First-principles data

B3LYP-D4/C-PCM run on the fourth intermediate in the aqueous cleavage of the Si-N bond of Si(NH2)2F-NH2 (a cluster model of silicon nitride) by HF with H3O⁺, 3 further explicit waters, etchant at 1 mol/L, its parts already together, associative path; at this point: adduct finished: Si–N distance to the leaving group = 1.794 angstrom, new-bond length d(Si–O) = 1.846 angstrom, entering group–reaction centre–leaving group bond angle = 88 deg
ωB97X-D3(BJ) run on reactant complex of the gas-phase reaction Si(CH3)2(N(CH3)2)2 + Si(NH2)(OSiH3)3 → Si(CH3)2(N(CH3)2)(NHSi(OSiH3)3) + HN(CH3)2, singlet; second reactant: a molecular model of an amino group on oxide; surface modeled: silicon oxynitride finished: Si–N distance (bond broken in the reaction) = 1.75 angstrom, MBO(Si–N) for the bond broken during the reaction = 0.95, H–N distance (bond broken in the reaction) = 1.02 angstrom, MBO(H–N) for the bond broken during the reaction = 0.91, Si-N internuclear distance for the bond formed in going from reactants to products = 4.02 angstrom, bond order (Mayer) of the Si–N bond formed on going from reactants to products = 0.00
B3LYP-D4/C-PCM run on fifth transition state in the aqueous cleavage of the Si-N bond of Si(NH2)2(OH)-NHSiH3 (a cluster model of silicon nitride) by water (helped by H3PO4), 3 further explicit waters, etchant at 1 mol/L, associative path; at this point: Si-O breaks finished: Si–N distance to the leaving group = 1.725 angstrom, absolute value of the imaginary frequency = 44 cm⁻¹
ωB97X-D3(BJ) run on transition state of the gas-phase silylation Ti(N(CH3)2)3Cp + Si2H6 → Ti(N(CH3)2)2(SiH3)Cp + SiH3N(CH3)2, singlet path finished: r_Si–N (forming bond) = 1.85 angstrom, Mayer bond order of the forming Si-N bond = 0.74
B3LYP-D4/C-PCM run on intermediate in the aqueous cleavage of the Si-N bond of Si(NH2)3-NH2 (a cluster model of silicon nitride) by NH2OH (by its O), 3 further explicit waters, etchant at 1 mol/L, associative path; at this point: adduct finished: Si–N distance to the leaving group = 2.079 angstrom, new-bond length d(Si–O) = 1.762 angstrom, entering group–reaction centre–leaving group bond angle = 176 deg
B3LYP-D4/C-PCM run on seventh transition state in the aqueous cleavage of the Si-N bond of Si(NH2)2F-NHSiH3 (a cluster model of silicon nitride) by water (helped by H2SO4), 3 further explicit waters, etchant at 1 mol/L, its parts already together, associative path; at this point: Si-O forms finished: Si–N distance to the leaving group = 1.895 angstrom, absolute value of the imaginary frequency = 87 cm⁻¹, length of the partially formed Si-O bond = 3.030 angstrom, ∠(forming bond, bond to LG) = 82 deg
B3LYP-D4/C-PCM run on first intermediate in the aqueous cleavage of the Si-N bond of Si(CH3)(OH)2-NHSiH3 (a cluster model of SiCN) by HF with H3O⁺, 3 further explicit waters, etchant at 1 mol/L, its parts already together, associative path; at this point: adduct finished: Si–N distance to the leaving group = 2.030 angstrom, new-bond length d(Si–F) = 1.736 angstrom, entering group–reaction centre–leaving group bond angle = 173 deg
B3LYP-D4/C-PCM run on third transition state in the aqueous cleavage of the Si-N bond of Si(NH2)2-NH in the ring Si(NH2)2NH(SiH2NH) (a cluster model of silicon nitride) by HF, 3 further explicit waters, etchant at 1 mol/L, associative path; at this point: Si-N breaks and H transfer finished: Si–N distance to the leaving group = 2.152 angstrom, absolute value of the imaginary frequency = 472 cm⁻¹
B3LYP-D4/C-PCM run on third transition state for Si–N bond cleavage by aqueous H2F3⁻ in the silicon nitride cluster model Si(NH2)3-N(SiH3)2, 3 further explicit waters, etchant at 1 mol/L, associative path; at this point: Si-N breaks finished: Si–N distance to the leaving group = 2.442 angstrom, absolute value of the imaginary frequency = 155 cm⁻¹
B3LYP-D4/C-PCM run on fifth intermediate in the aqueous cleavage of the Si-N bond of SiF3-N(SiH3)2 (a cluster model of silicon nitride) by H2PO4⁻, 3 further explicit waters, etchant at 1 mol/L, associative path; at this point: adduct finished: Si–N distance to the leaving group = 1.998 angstrom
ωB97X-D3(BJ) run on gas-phase reaction Si(CH3)3(NHSi(CH3)3) + B(OH)(OSiH3)2 → Si(CH3)3(OB(OSiH3)2) + Si(CH3)3(NH2), second reactant: a molecular model of boron's hydroxyl; surface modeled: silica finished: R_Si–N (reacting bond in reactant 1) = 1.73 angstrom, Mayer bond order (MBO) of the reactive Si–N bond in the first reactant = 1.08, Hirshfeld atomic charge of the silicon at the reaction centre in the first reactant = 0.42 e, length of the reacting H–O bond in the second reactant = 0.96 angstrom, H–O Mayer bond order in the second reactant (reacting bond) = 0.91
B3LYP-D4/C-PCM run on first transition state in the aqueous cleavage of the Si-N bond of Si(OPO(OH)2)(OH)2-NHSiH3 (a cluster model of nitride in phosphoric acid) by HF with H3O⁺, 3 further explicit waters, etchant at 1 mol/L, its parts already together, associative path; at this point: Si-F forms and H transfer finished: Si–N distance to the leaving group = 1.842 angstrom, absolute value of the imaginary frequency = 178 cm⁻¹, length of the partially formed Si-F bond = 2.383 angstrom, ∠(forming bond, bond to LG) = 175 deg
B3LYP-D4/C-PCM run on first intermediate in the aqueous cleavage of the Si-N bond of Si(NH2)3-NH2 (a cluster model of silicon nitride) by water (helped by acetic acid), 3 further explicit waters, etchant at 1 mol/L, associative path; at this point: adduct finished: Si–N distance to the leaving group = 1.996 angstrom, new-bond length d(Si–O) = 1.859 angstrom, entering group–reaction centre–leaving group bond angle = 179 deg
B3LYP-D4/C-PCM run on transition state in the aqueous cleavage of the Si-N bond of Si(CH2SiH3)(OH)2-NHSiH3 (a cluster model of SiCN) by water, 3 further explicit waters, in pure water, direct path with no adduct; at this point: Si-O forms, Si-N breaks and 3 H transfers finished: Si–N distance to the leaving group = 2.463 angstrom, absolute value of the imaginary frequency = 163 cm⁻¹, length of the partially formed Si-O bond = 1.883 angstrom, ∠(forming bond, bond to LG) = 171 deg
B3LYP-D4/C-PCM run on second intermediate state on the reaction path for Si–N bond rupture by HF in water-solvated Si(NH2)3-NHBH2 (cluster model for SiBN), 3 further explicit waters, etchant at 1 mol/L, associative path; at this point: adduct finished: Si–N distance to the leaving group = 1.844 angstrom
B3LYP-D4/C-PCM run on fourth intermediate in the aqueous cleavage of the Si-N bond of Si(OSiH3)(NH2)2-NHSiH3 (a cluster model of silicon oxynitride) by acid hydrolysis with H3O⁺, 3 further explicit waters, etchant at 1 mol/L, associative path; at this point: adduct finished: Si–N distance to the leaving group = 1.769 angstrom